DFT results

When blue gold (AuIn$_{2}$) (+0.5% biaxial strain parallel to (110)) is calculated with r2SCAN (remark: without LO-TO splitting), the highest optical phonon frequency at Γ is 118 1/cm. When BaMn$_{2}$Sn$_{2}$ (I4/mmm) is calculated with MACE-MPA-0 (machine-learned potential) (remark: without LO-TO splitting), the highest optical phonon frequency at Γ is 167 1/cm. When Mg$_{2}$Zn$_{3}$SSe$_{4}$ (R3m) is calculated with r2SCAN (remark: without LO-TO splitting), the highest optical phonon frequency at Γ is 338 1/cm. When Au$_{2}$In$_{2}$Sb (P-3m1) (-3% uniaxial strain parallel to [11-20]) is calculated with PET-OMAD-S (machine-learned potential) (remark: without LO-TO splitting), the highest optical phonon frequency at Γ is 144 1/cm. When Hf$_{3}$Te$_{2}$ (I4/mmm) (+1.5% biaxial strain parallel to (001)) is calculated with r²SCAN+D3(BJ) (remark: without LO-TO splitting), the highest optical phonon frequency at Γ is 178 1/cm. When Sr$_{4}$Ta$_{2}$O$_{9}$ (P6$_{3}$/m) is calculated with PBEsol (remark: without LO-TO splitting), the highest optical phonon frequency at Γ is 800 1/cm. When BeCdZn$_{2}$O$_{4}$ (R3m) is calculated with r2SCAN (remark: without LO-TO splitting), the highest optical phonon frequency at Γ is 947 1/cm. We ran r2SCAN on Ga$_{3}$AlBP$_{5}$ (Imm2) (remark: without LO-TO splitting) and found that its highest optical phonon frequency at Γ is 634 1/cm. We ran PET-MAD-S 1.6 (machine-learned potential) on ordered GeS$_{1.75}$Te$_{0.25}$ (R3m) (remark: without LO-TO splitting) and found that its highest optical phonon frequency at Γ is 341 1/cm. When Cu4Ni2Sn3Sb3 (R32) (+3% biaxial strain in the (11-20) plane, other dimensions held) is calculated with r2SCAN (remark: without LO-TO splitting), the highest optical phonon frequency at Γ is 202 1/cm. When YPt2NiB (P4/mmm) is calculated with PET-OMat-S (machine-learned potential) (remark: without LO-TO splitting), the highest optical phonon frequency at Γ is 482 1/cm. When Ca3CoC4 (C2/m) is calculated with r2SCAN (remark: without LO-TO splitting), the highest optical phonon frequency at Γ is 1645 1/cm. We ran rVV10 on IBr (P21/c) (on the lattice of ICl) (remark: without LO-TO splitting) and found that its highest optical phonon frequency at Γ is 209 1/cm. When NaBa$_{4}$AgC$_{2}$O$_{10}$ (I-42m) (at 12 GPa) is calculated with r2SCAN (remark: without LO-TO splitting), the highest optical phonon frequency at Γ is 1513 1/cm. When LiAuH2 (R-3m) is calculated with HSE06 (remark: without LO-TO splitting), the highest optical phonon frequency at Γ is 2040 1/cm. When PdAuIn$_{2}$ (P4/mmm) is calculated with vdW-DF3-opt2 (remark: without LO-TO splitting), the highest optical phonon frequency at Γ is 149 1/cm.